Simulation summary

Within PBEsol, Nb3Zn2 [I4/mmm] (remark: without LO-TO splitting) is found to have a top zone-centre optical mode of 237 cm-1.
Within MACE-MPA-0+D3(BJ) (machine-learned potential), Br3GeH [P63] (remark: without LO-TO splitting) is found to have a top zone-centre optical mode of 2082 cm-1.